At the rev-vdW-DF2 level, the band of the wag of CH2 bonded to C and N (2 modes per cell) at the reacting site after the step O-H* + SiMe3(NC4H8) → O-SiMe2(NC4H8)* + CH4 on α-cristobalite SiO2(101) with 4.9 single silanols per nm² (1.6 nm² cell) (remark: such values missed their lab check in r2SCAN+rVV10; the product may have lower forms) shows an intensity-weighted harmonic frequency ΣI_iω_i/ΣI_i of 1327 cm^-1.